Simulation summary

HSE predicts that AuRa2Sb (Fm-3m) has a bulk modulus in HSE06 of 30 GPa, a shear modulus in HSE06 of 18 GPa and a Young's modulus in HSE06 of 45 GPa.

r2SCANh gives LiMgP (Pnma) a calculated least direct gap of 2.36 eV, a density of 1.91 g/cm³ and an energy above competing phases of 12 meV/atom.